DFT results

Within HSE06, Al-site Cr in α-aluminum(III) oxide (#167) (charge -1, spin 2, about C1 symmetry, nucleus: Al with 6 O at 1.86 to 1.99 Å, 3.46 Å from the atom with the most spin) (remark: the isotropic part lacks core polarization) is found to have a smallest-magnitude principal component of A(²⁷Al) of 2.12 MHz, an intermediate-magnitude principal value of the ²⁷Al hyperfine tensor of 2.16 MHz and a ²⁷Al principal hyperfine constant A$_{ii}$ (largest in magnitude) of 3.90 MHz. Al-site Hf in wurtzite aluminium nitride (#186) (charge 0, spin 1/2, about Cs symmetry, nucleus: Al with 4 N at 1.87 to 1.90 Å, 5.33 Å from the atom with the most spin, mean of 2 alike) was studied in HSE06 (remark: the isotropic part lacks core polarization), where its smallest-magnitude principal component of A(²⁷Al) equals 23.1 MHz, its intermediate-magnitude principal value of the ²⁷Al hyperfine tensor equals 23.2 MHz and its ²⁷Al principal hyperfine constant A$_{ii}$ (largest in magnitude) equals 26.7 MHz.